Computed values

Compound; Functional; Remark; Barrier to pass through the sheet from its deepest site [eV]
single Zr atom on unsupported 1H-phase MoSe2 monolayer with one substitutional O at an upper-face Se site; HSE06+rVV10 on r2SCAN+rVV10 geometries; "not checked against measurements; the top is a crossing of two electronic states; the highest hop lies on one face, not in the crossing; a lower state that displaces an atom of the sheet isn't counted"; 2.20